beta-Ga2O3, substitutional Mg impurity at the Ga site neighboring a H interstitial defect (Mg(Ga)–H(i)), charge +1, spin 1/2, on the Ga site with 6 O at a mean 2.00 Å, about C1 symmetry, nucleus: O with 2 Ga at 1.82 Å and 1 Mg at 1.97 Å, 2.83 Å from the atom with the most spin by DD-PBE0 on HSE06 geometries -> isotropic ¹⁷O HFCC -6.21 MHz, ¹⁷O anisotropic HFCC A_aniso (A∥ = A_iso + 2A_aniso) -5.27 MHz, CQ(¹⁷O) 5.62 MHz, Voronoi spin population of the atom 0.028 electrons
cubic diamond (C), substitutional Al impurity (AlC), charge 0, spin 1/2, about C3v symmetry, nucleus: C with 3 C at 1.50 to 1.52 Å and 1 Al at 1.77 Å, 2.92 Å from the atom with the most spin, mean of 3 alike by HSE06 -> smallest-magnitude principal component of the carbon-13 HFC tensor -1.22 MHz, intermediate-magnitude principal value of the ¹³C hyperfine tensor -1.23 MHz, ¹³C hyperfine tensor eigenvalue with the largest absolute value 12.7 MHz, core-polarization correction to the ¹³C Fermi-contact hyperfine coupling -4.84 MHz
monoclinic (P21/c) Hf0.5Zr0.5O2 with Mg on 3.12% of the cation sites and compensating vacancies on 1.56% of the O sites, stress-free, one quasi-random Zr16Hf15MgO63 cell by r2SCAN+rVV10 (remark: not checked against measurements) -> tr(ε∞)/3 4.66
splitting of an adsorbed C2H4 molecule into 2 CH2 adspecies on N/Ti-terminated TiN(100) by harmonic transition-state theory on r2SCAN+rVV10//rev-vdW-DF2 (remark: the same calculation in rev-vdW-DF2 missed its lab check on barriers) -> log10 of the forward rate constant in s⁻¹ at 200 °C -13.2, log10 of the forward rate constant in s⁻¹ at 300 °C -8.8, log10 of the forward rate constant in s⁻¹ at 400 °C -5.7, log10(k_rev/s⁻¹) at 300 °C, per site at unit coverages 8.2, log10 γ at 300 °C, γ = reaction probability per gas-surface collision -19.8
gas-phase dissociative ionization e⁻ + SiH3(Me-amd) → SiH2(Me-amd) + H⁺ + 2 e⁻, Me-amd: N,N'-dimethylacetamidinato by CCSD(T)//ωB97X-D3(BJ) (remark: not checked against measurements) -> thermochemical reaction threshold ΔE(0 K) 17.49 eV
NaCl-type YP, at the r2SCAN equilibrium geometry by PBEsol + Boltzmann transport with a constant relaxation time (remark: the same calculation in r2SCAN missed its lab check on Hall coefficients for a constant mean free path) -> ordinary Hall coefficient R0 in the weak-field limit at 295 K (negative for electron-like carriers) -13.1 ×10⁻¹⁰ m³/C
reaction [TiO(OH)4]²⁻ + C4H6O6 ⇌ [Ti(C4H3O6)(OH)3(H2O)]²⁻ + H2O in aqueous solution, ligand, in any protonation state: L-tartrate by r2SCAN-D4/SMD//B3LYP-D4 with no outer waters (remark: not checked against measurements, and ωB97M-V/SMD's mean absolute error on binding constants is 8.1 log units) -> log K value for the reaction at 25 °C 26.1
clean Ir(111) surface, C atom (bonded to O and 2 C) of intact adsorbed acetone, adsorption density 0.98 nm⁻² by r2SCAN+rVV10 -> C–O bond length 1.24 Å, smallest bond length d(C–C) 1.48 Å, length of the longest carbon–carbon bond 1.49 Å, height relative to the topmost heavy atom of the surface before adsorption 3.2 Å